Simulation summary

GeSi2O6 (C2, no. 5), substitutional aluminum impurity at the silicon site, 1/8 substitution / vdW-DF2 (remark: doubtful: it includes the strain energy of another functional's geometry) / substitution energy: 1.17 eV
cinnabar HgTe, substitutional chlorine impurity at the tellurium site, +2.25% biaxial strain in the (0001) plane, 1/12 doping / PET-OMat-S (machine-learned potential) / substitution energy: -0.80 eV
Sn3S4Se2 (P-3m1), Nb substituting for Sn (next to 6 S), 1 in 12 / SCAN (remark: doubtful: it includes the strain energy of another functional's geometry) / substitution energy: -1.44 eV
In3GaSe2S2 (P3m1), Zn substituting for Ga, under -3% of biaxial strain in the (0001) plane, 1 in 4 / PET-OMat-S+D3(BJ) (machine-learned potential) / substitution energy: 0.53 eV
Ga3AsSb2 (Cm, no. 8), substitutional zinc impurity at the gallium site (next to 2 As and 2 Sb), 1/15 substitution / PBEsol / substitution energy: 0.35 eV
Sn2Ge3Si3 (P3m1, no. 156), substitutional arsenic impurity at the germanium site (site 3 of 3), 1/12 substitution / LDA (remark: doubtful: it includes the strain energy of another functional's geometry) / substitution energy: -0.04 eV
WGeSi (I4mm, no. 107), substitutional vanadium impurity at the tungsten site, 1/9 substitution / PET-MAD-S 1.6 (machine-learned potential) / substitution energy: -0.50 eV
Mg3ZnO4 (Pmm2, no. 25), substitutional chlorine impurity at the oxygen site (site 3 of 4), 1/16 substitution / PBEsol / substitution energy: 4.57 eV
Sb3AsSe3 (R3m, no. 160), substitutional tin impurity at the arsenic site, 1/4 substitution / r2SCAN / substitution energy: 0.29 eV
SiGe (Iba2, no. 45), substitutional tin impurity at the germanium site, 1/16 substitution / r2SCAN (remark: doubtful: it includes the strain energy of another functional's geometry) / substitution energy: 0.31 eV
chalcopyrite MgSiAs2 (I-42d), Ge substituting for As, 1 in 16 / MACE-MPA-0 (machine-learned potential) / substitution energy: 1.01 eV
rutile TiO2, substitutional nitrogen impurity at the oxygen site, 1/16 substitution / PBE / substitution energy: 4.94 eV
AlBN2 (R3m, no. 160), substitutional oxygen impurity at the nitrogen site (site 4 of 4), 1/16 substitution / PBE / substitution energy: -1.63 eV
WMoTe4 (P-6m2, no. 187), substitutional iron impurity at the molybdenum site, 1/4 substitution / vdW-DF-C09 (remark: doubtful: it includes the strain energy of another functional's geometry) / substitution energy: 1.58 eV
HfPtSi (Pnma, no. 62), substitutional tantalum impurity at the hafnium site, 1/8 substitution / PBE / substitution energy: 1.17 eV
delafossite CuInO2 (R-3m, no. 166), substitutional tin impurity at the indium site, 1/7 substitution / BLYP (remark: doubtful: it includes the strain energy of another functional's geometry) / substitution energy: 0.66 eV
ZrTi2N3 (C2/m), Hf substituting for Zr, 1 in 5 / PET-OMAD-S (machine-learned potential) / substitution energy: -0.13 eV
Ti3SeS2 (Cm), Hf substituting for Ti (next to 3 S and 3 Se), 1 in 18 / PBE (remark: doubtful: it includes the strain energy of another functional's geometry) / substitution energy: 0.01 eV
In2GaAl2P5 (Cm, no. 8), substitutional sulfur impurity at the phosphorus site (site 3 of 5), 1/15 substitution / LAK (remark: doubtful: it includes the strain energy of another functional's geometry) / substitution energy: 0.72 eV
ZnS (R3m, no. 160), substitutional phosphorus impurity at the sulfur site, -1% biaxial strain in the (111) plane, 1/16 doping / PBE (remark: doubtful: it includes the strain energy of another functional's geometry) / substitution energy: 2.32 eV
β-Si3N4, substitutional carbon impurity at the nitrogen site (site 2 of 2), 1/24 substitution / PBE / substitution energy: 3.34 eV
LuSc3N4 (R-3m, no. 166), substitutional zirconium impurity at the scandium site (site 1 of 2), 1/12 substitution / PBEsol / substitution energy: -0.51 eV
Fe (I4/mmm, no. 139), platinum substitutional, 1/32 substitution / PBE / substitution energy: 0.01 eV
zinc-blende GaN, substitutional sulfur impurity at the nitrogen site, 1/16 substitution / PBE (remark: doubtful: it includes the strain energy of another functional's geometry) / substitution energy: 1.55 eV
Si2GeSn (R3m, no. 160), substitutional magnesium impurity at the tin site, 1/7 substitution / PET-OMAD-S (machine-learned potential) / substitution energy: 1.29 eV
PtTe (R-3m), Bi substituting for Te, 1 in 14 / r2SCAN+D3(BJ) (remark: doubtful) / substitution energy: 0.37 eV
Ga2PSb (P3m1, no. 156), substitutional silicon impurity at the gallium site (next to 3 P and 1 Sb), 1/18 substitution / r2SCAN / substitution energy: 1.63 eV
TaNbN2 (Imm2), S substituting for N (next to 4 Nb and 2 Ta), 1 in 16 / PBE / substitution energy: 2.34 eV
LaIrIn5 (P4/mmm), Ag substituting for Ir, 1 in 4 / PET-MAD-S 1.6 (machine-learned potential) / substitution energy: 1.27 eV
InGaPAs (I212121, no. 24), substitutional silicon impurity at the arsenic site, 1/8 substitution / r2SCAN / substitution energy: 1.75 eV
KCu4As2 (R-3m), Si substituting for As, 1 in 8 / PBE / substitution energy: 0.66 eV
Ti2IrPtSi4 (Pm, no. 6), substitutional hafnium impurity at the titanium site (site 2 of 2), 1/8 substitution / r2SCAN (remark: doubtful: it includes the strain energy of another functional's geometry) / substitution energy: 0.38 eV